Simulation summary

r2SCAN, with a whole hole run on MnSn(PO₄)₂ (space group P2₁/m, No. 11) finished: cross-section σ at the first phosphorus K-edge NEXAFS peak with a full 1s hole = 0.671 Mb, energy of the first absorption maximum at the phosphorus K edge in the full-core-hole (FCH) approximation = 2152.33 eV, P K-edge energy at the first inflection point (full core hole) = 2151.2 eV, position of the most intense feature in the phosphorus K-edge spectrum calculated with a full 1s hole = 2152.3 eV